Calculated properties

We ran HSE06 ΔSCF on r2SCAN geometries on the Ga_{Hf}-Y_{Zr} complex in hafnium zirconate (Pc) (polar orthorhombic phase, Hf and Zr in alternate (001) planes, charge 0, atom: Y with 8 O at 2.17 to 3.00 Å, part of the defect) (remark: such values missed their lab check, which had only other elements) and found that its core-level Y 3d binding-energy shift (relative to Y on Hf's site at charge -1) is 0.30 eV.
When the Y_{La}-O_{i} complex in A-lanthanum sesquioxide (charge 0, on the O site with 6 La at 2.73 Å, atom: Y with 7 O at 2.21 to 3.06 Å, part of the defect) is calculated with HSE06 ΔSCF on r2SCAN geometries (remark: such values missed their lab check, which had only other elements), the core-level Y 3d binding-energy shift (relative to Y on La's site at charge 0) is -0.13 eV.
When the Si_{Y}-v_{O} complex in C-type yttrium sesquioxide (charge +3, on the Y site with 6 O at 2.25 to 2.33 Å, atom: Y with 5 O at 2.13 to 2.49 Å, 2.4 Å from the defect) is calculated with r2SCAN ΔSCF (remark: such values missed their lab check, which had only other elements), the core-level Y 3d binding-energy shift (relative to the same site in the perfect crystal) is 1.23 eV, the core-level Y 3d binding-energy shift (relative to the mean over Y's sites in the perfect crystal) is 1.31 eV, the initial-state part of the Y 3d shift (relative to the same site in the perfect crystal) is 1.29 eV and the final-state (screening) part of the Y 3d shift (relative to the same site in the perfect crystal) is -0.06 eV.
We ran PBEsol ΔSCF on r2SCAN geometries on the Sc_{Hf}-Y_{Hf} complex in monoclinic hafnium(IV) oxide (P21/c) (charge 0, atom: Y with 7 O at 2.17 to 2.36 Å, part of the defect) (remark: such values missed their lab check, which had only other elements) and found that its core-level Y 3d binding-energy shift (relative to Y on Hf's site at charge -1) is 0.35 eV.
When the F_{O}-Y_{Ge} complex in α-quartz germanium(IV) oxide (P3121) (charge 0, atom: Y with 3 O at 2.07 to 2.08 Å and 1 F at 2.21 Å, part of the defect) is calculated with PBEsol ΔSCF on r2SCAN geometries (remark: such values missed their lab check, which had only other elements), the core-level Y 3d binding-energy shift (relative to Y on Ge's site at charge -1) is 1.28 eV.